Computed values

Calculations on an SnS-type monolayer of SnTe (at +2% strain along the armchair axis with the other axis held, in a form that is relaxed from a start with the two planes slid opposite ways, and the metals close together between the chalcogens, on the polar form's lattice) with r²SCAN+rVV10 (remark: not checked against measurements) yield an energy difference ΔE relative to the polar phase of 123.68 meV per 4-atom cell.

Calculations on the etch step (*O)3SiF + HCl(g) → (*O)2SiClF + *OH (HCl breaking the Si-O back bond; once the site has reacted with 1 HF) on bare α-quartz SiO2(0001), closed by siloxane bridges (1.44 nm² cell) with r²SCAN+rVV10 (remark: charges from the smooth valence density) yield a sum of the Bader charges of the atoms from the gas phase at the TS of -0.03 e and a combined Bader charge of the atoms originally in the gas phase, with the products still adsorbed of -0.07 e.

With RPBE//rev-vdW-DF2, we obtain for the reaction Mo(PhEt)2* → Mo(PhEt)* + PhEt* on Mo(110) precovered with 9.1 O per nm² (1.75 nm² cell, PhEt: ethylbenzene) (remark: includes a transfer of charge that depends on the cell, and is probably overstated; the path may rise further; only an estimate, as no saddle converged) a forward activation barrier from the adsorbed reactant of 2.08 eV.

Calculations on a C atom (bonded to H and 2 C; one of 6 alike) of intact adsorbed MgCp2 on clean anatase-TiO₂(101) slab (coverage 0.86 × 10¹⁴ cm⁻²) with PBEsol ΔSCF on r²SCAN+rVV10 geometries (remark: its lab check passed, but had no case like this; partly dissociated, with a bond stretched by over 18%) yield a C 1s BE (vs. E_vac of the adsorbate-free surface, one-point calibration to experiment) of 288.86 eV.

With LAK on r²SCAN geometries, we obtain for rutile GeO2 (P42/mnm) with Mo on 4.17% of the Ge sites (1.5×10²¹ cm⁻³) (periodic array of neutral dopants, at the undoped r2SCAN lattice, no spin-orbit coupling) (remark: not checked against measurements) a second-lowest minority-spin Mo d conduction-band level, mean energy above the VBM of 4.43 eV, a lower edge of the second-lowest minority-spin Mo d band in the conduction band relative to the VBM of 4.31 eV, a top of the second-lowest minority-spin Mo d state within the conduction band, measured from the VBM of 4.56 eV, an occupancy of the second-lowest spin-minority Mo d band inside the conduction band of 0.0 % and a Mo share of the second-lowest minority-spin Mo d level in the conduction band of 70 %.

Calculations on a substrate-free HfO₂ film with a thickness of 6 cation layers, cut parallel to the (100) plane of the polar Pca21 crystal (spontaneous polarization along c, 1×2 cell, bare surfaces, co-doped with 1 Nb (on Hf) and 1 N (on O) per 51 Å², dopants in the subsurface (second) cation plane) with r²SCAN on r²SCAN+rVV10 geometries (remark: not checked against measurements; the doped film is only metastable) yield a niobium dissolution energy (monoclinic NbON in, monoclinic HfO₂ out) of 0.332 eV per Nb and a doping-induced shift of the dopant-side vacuum level relative to the far-side vacuum level of -0.16 eV.

Calculations on InMe3 adsorbed on bare 4H-SiC(11-20) (coverage 0.93 per nm², reacted: split into InCH3 (on C and Si), CH3 (on Si) and CH3 (on C), 2 In-C bonds opened) with HSE06-D3//r²SCAN+rVV10 (remark: the same calculation in r2SCAN+rVV10 missed its lab check; other products may be lower) yield a reactive chemisorption energy, gas-phase reference (negative = exothermic) of -5.59 eV.

With r²SCAN-D4//ωB97X-D3(BJ), we obtain for the gas-phase abstraction pathway from RhCl₃ + GeH₃ to RhCl₂ + GeH₃Cl (remark: the same calculation in ωB97M-V missed its lab check on activation energies; a ground state's spin is unsure) a relative enthalpy of the transition state at 298 K, doublet path, step 1/2, versus separated reactants of -208.6 kJ mol⁻¹.

With r²SCAN on HSE06 geometries, we obtain for a lanthanum–zirconium defect pair (La_Hf–Zr_Hf) in baddeleyite-type HfO₂ (charge 0, spin 1/2, about C1 symmetry, nucleus: La with 7 O at 2.24 to 2.44 Å, part of the defect, 2.36 Å from the atom with the most spin) (remark: the isotropic part lacks core polarization) a ¹³⁹La Fermi contact hyperfine coupling of 144 MHz and an anisotropic HF constant b of ¹³⁹La (defined by A∥ = a + 2b) of 44.8 MHz.

Calculations on atomic H adsorbed on Ru/Si-terminated CsCl-type RuSi(110) precovered with 6.2 N per nm² (surface cell area 0.97 nm²) with r²SCAN+rVV10//rev-vdW-DF2 (remark: the same calculation in rev-vdW-DF2 missed its lab check on clean surfaces; the surface itself rearranges) yield a reaction energy of formation from gaseous H₂ of -0.23 eV and an adsorption energy relative to that on the clean surface (positive = destabilized) of 0.05 eV.

Calculations on the gas-phase dissociative ionization e⁻ + As(NEtMe)2(OH) → As(NEtMe)2⁺ + OH + 2 e⁻ with ωB97M-V//ωB97X-D3(BJ) (remark: not checked against measurements) yield a thermochemical threshold at 0 K of 9.38 eV.

Calculations on a Zn atom (bonded to 4 O; 3.63 Å from the defect) at interstitial H (charge +1; as a hydroxyl; nearest metals Zn at 2.4 Å, Zn at 2.5 Å, In at 2.6 Å, In at 2.9 Å and Zn at 2.9 Å) in amorphous indium zinc oxide with an atomic In:Zn ratio of 1:3 with HSE06 on r²SCAN geometries (remark: such values missed their lab check; a learned potential made the glass; includes a lasting rearrangement of the glass) yield an electric quadrupole interaction constant C_Q(⁶⁷Zn) of 17.6 MHz.